DFT results

1. gaseous Nb(SH)3, name: tris(sulfanyl)niobium: ωB97M-V//ωB97X-D3(BJ) Nb 4d character of the excess-electron orbital in the rearranged anion 81 %, S 3p character of the excess-electron orbital in the rearranged anion 10 %, r_rms of the excess-electron orbital (rearranged anion) 1.6 Å